Calculated properties

[DFT (r2SCAN)] LaO1.29N0.14/4H-SiC insulator-semiconductor interface (remark: a learned potential made the glass): insulator density = 6.147 g/cm³, insulator's optical permittivity = 4.568
[DFT (r2SCAN)] Y2O3/GaN insulator-semiconductor interface (remark: a learned potential made the glass): insulator density = 4.997 g/cm³, insulator's optical permittivity = 3.810
[DFT (r2SCAN)] Zn0.6Al0.4O0.73N0.31/4H-SiC insulator-semiconductor interface (remark: a learned potential made the glass): insulator density = 3.961 g/cm³, insulator's optical permittivity = 3.604
[DFT (r2SCAN)] amorphous Dy0.8Zr0.2O1.6 on GaN (remark: a learned potential made the glass): insulator density = 7.781 g/cm³, insulator's optical permittivity = 4.017
[DFT (r2SCAN)] amorphous Si0.6Ca0.4O1.6 on Si3Ge (remark: a learned potential made the glass; this method failed its lab check): insulator density = 2.568 g/cm³, insulator's optical permittivity = 2.460
[DFT (r2SCAN)] MgO/InGaAs2 insulator-semiconductor interface (remark: a learned potential made the glass; this method failed its lab check): insulator density = 2.906 g/cm³, insulator's optical permittivity = 2.899
[DFT (r2SCAN)] InTaO4/1L-MoS2 insulator-semiconductor interface (remark: a learned potential made the glass; this method failed its lab check): insulator density = 7.281 g/cm³, insulator's optical permittivity = 4.135
[DFT (r2SCAN)] B0.8Mg0.2O1.4/4H-SiC insulator-semiconductor interface (remark: a learned potential made the glass): insulator density = 1.877 g/cm³, insulator's optical permittivity = 2.125
[DFT (r2SCAN)] Zn0.6Ho0.4O1.2/1L-MoSe2 insulator-semiconductor interface (remark: a learned potential made the glass; this method failed its lab check): insulator density = 7.035 g/cm³, insulator's optical permittivity = 3.891
[DFT (r2SCAN)] amorphous B0.9Al0.1O1.5 on monolayer WS2 (remark: a learned potential made the glass; this method failed its lab check): insulator density = 1.621 g/cm³, insulator's optical permittivity = 1.967
[DFT (r2SCAN)] amorphous Ta0.7Al0.3O2.2 on Si (remark: a learned potential made the glass; this method failed its lab check): insulator density = 5.950 g/cm³, insulator's optical permittivity = 3.362
[DFT (r2SCAN)] BeO/Si insulator-semiconductor interface (remark: a learned potential made the glass; this method failed its lab check): insulator density = 2.383 g/cm³, insulator's optical permittivity = 2.650
[DFT (r2SCAN)] LuO1.29N0.14/GaN insulator-semiconductor interface (remark: a learned potential made the glass): insulator density = 9.462 g/cm³, insulator's optical permittivity = 3.978
[DFT (r2SCAN)] amorphous B1O1.09N0.27 on GaN (remark: a learned potential made the glass): insulator density = 1.680 g/cm³, insulator's optical permittivity = 2.234
[DFT (r2SCAN)] amorphous Al0.5B0.5O0.33N0.78 on Si (remark: a learned potential made the glass; this method failed its lab check): insulator density = 2.506 g/cm³, insulator's optical permittivity = 3.417
[DFT (r2SCAN)] Sm0.6Lu0.4O1.09N0.27/4H-SiC insulator-semiconductor interface (remark: a learned potential made the glass): insulator density = 7.958 g/cm³, insulator's optical permittivity = 4.501
[DFT (r2SCAN)] SmTaO4/4H-SiC insulator-semiconductor interface (remark: a learned potential made the glass): insulator density = 7.445 g/cm³, insulator's optical permittivity = 3.973
[DFT (r2SCAN)] Dy0.6Zr0.4O1.7/GaN insulator-semiconductor interface (remark: a learned potential made the glass): insulator density = 6.943 g/cm³, insulator's optical permittivity = 4.029
[DFT (r2SCAN)] B0.6Y0.4O0.91N0.39/4H-SiC insulator-semiconductor interface (remark: a learned potential made the glass): insulator density = 3.642 g/cm³, insulator's optical permittivity = 3.391
[DFT (r2SCAN)] Al0.5La0.5O1.29N0.14/4H-SiC insulator-semiconductor interface (remark: a learned potential made the glass): insulator density = 4.866 g/cm³, insulator's optical permittivity = 3.644
[DFT (r2SCAN)] Ta0.6Hf0.4O2.3/GaN insulator-semiconductor interface (remark: a learned potential made the glass): insulator density = 7.550 g/cm³, insulator's optical permittivity = 4.013
[DFT (r2SCAN)] amorphous Zn0.6Al0.4O1.2 on Si3Ge (remark: a learned potential made the glass; this method failed its lab check): insulator density = 4.020 g/cm³, insulator's optical permittivity = 3.100
[DFT (r2SCAN)] P0.6Si0.4O1.67N0.42/Si insulator-semiconductor interface (remark: a learned potential made the glass; this method failed its lab check): insulator density = 2.101 g/cm³, insulator's optical permittivity = 2.253
[DFT (r2SCAN)] Y0.7Zr0.3O1.41N0.16/Si insulator-semiconductor interface (remark: a learned potential made the glass; this method failed its lab check): insulator density = 5.080 g/cm³, insulator's optical permittivity = 4.253